Simulation summary

- Ba4PtPdBr2 in P2/m, neutral Br interstitial, 32-atom cell: r2SCAN-L DOS within ~0.4 eV of EF 0.515 states/eV per atom
- Zr5Pb3Sb in P63/mcm, neutral Zr on the Pb site (Zr_Pb), 36-atom supercell: HISS DOS within ~0.4 eV of EF 0.424 states/eV per atom
- IrRh4Al5 in P4/mmm: MS-PBEl DOS within ~0.4 eV of EF 0.301 states/eV per atom
- MgRh4ZnGa2 in P4/mmm: DFT (LDA) DOS within ~0.4 eV of EF 0.316 states/eV per atom
- Pd5Al6 in C2/m, neutral Pd on the Al site (Pd_Al) (13-fold site), 33-atom supercell: hybrid DFT (HSE06) DOS within ~0.4 eV of EF 0.289 states/eV per atom
- Ca2RhAgN in P4/mmm: DFT (r2SCAN) DOS within ~0.4 eV of EF 0.366 states/eV per atom, modulus of rigidity (Hill average) 42.90 GPa, Young's modulus (Voigt–Reuss–Hill average) 109.5 GPa, C11 126.0 GPa, C12 23.69 GPa, C13 48.69 GPa
- NbMoGe4 in C2/m, Cr at the Mo position (Cr_Mo), 1 out of 6: DFT-PBEsol DOS within ~0.4 eV of EF 0.342 states/eV per atom
- Ge2SbTe4 in P-1, Se at the Te position (Se_Te) (5-fold site), 1 out of 20: DFT-PBEsol DOS within ~0.4 eV of EF 0.358 states/eV per atom
- Sc3PdSn2 in P4/mmm: r2SCAN+D3(BJ) DOS within ~0.4 eV of EF 0.742 states/eV per atom
- Ta3NbP4 in Pmm2, neutral P vacancy (site 1 of 4), 32-atom cell: r2SCAN+rVV10 DOS within ~0.4 eV of EF 0.274 states/eV per atom
- Ti8CN3 in P-4m2: LAK DOS within ~0.4 eV of EF 0.465 states/eV per atom
- orthorhombic Cu2GeSe3: r2SCAN+rVV10 DOS within ~0.4 eV of EF 0.162 states/eV per atom
- NbW2Mo8 in C2/m, neutral C interstitial (C_i), 33-atom supercell: hybrid DFT (HSE06) DOS within ~0.4 eV of EF 0.425 states/eV per atom
- Sn4S5Te3 in Pm: rVV10 DOS within ~0.4 eV of EF 0.285 states/eV per atom
- TaVRh6 in P4/mmm, Hf at the Ta position (Hf_Ta), 1 out of 4: r2SCAN+D3(BJ)-ATM DOS within ~0.4 eV of EF 0.610 states/eV per atom
- Zr4NbCN4 in Cm: BEEF-vdW DOS within ~0.4 eV of EF 0.361 states/eV per atom
- Sn4SbP2 in R-3m, Al at the Sn position (Al_Sn) (6-fold site), 1 out of 16: DFT (r2SCAN) DOS within ~0.4 eV of EF 0.340 states/eV per atom
- Nb4ZnSi in P4/mcc: optB88-vdW DOS within ~0.4 eV of EF 0.736 states/eV per atom
- ScCo2In in P4/mmm, neutral In vacancy, 32-atom cell: DFT-PBEsol DOS within ~0.4 eV of EF 0.945 states/eV per atom
- CaYPd6 in P-6m2: hybrid DFT (HSE06) DOS within ~0.4 eV of EF 0.282 states/eV per atom
- Mg2Ag5Cu in Pbam, Zn at the Mg position (Zn_Mg), 1 out of 8: r2SCAN+SOC DOS within ~0.4 eV of EF 0.274 states/eV per atom
- tetragonal FeSi2, As at the Si position (As_Si), 1 out of 16: HISS (remark: doubtful: the cells may be in different spin or electronic states, so their differences needn't come from the stated change) DOS within ~0.4 eV of EF 0.090 states/eV per atom
- Hf6MnSn2 in P-62m, neutral Hf vacancy defect (Vac_Hf) (13-fold site), 27-atom supercell: OFR2 (remark: doubtful: the average over energy may be far from the value at the Fermi level itself, and can even change the other way) DOS within ~0.4 eV of EF 0.863 states/eV per atom
- Ge3Si6C in Imm2, neutral C on the Ge site (C_Ge) (site 2 of 3), 50-atom supercell: DFT (LDA) DOS within ~0.4 eV of EF 0.064 states/eV per atom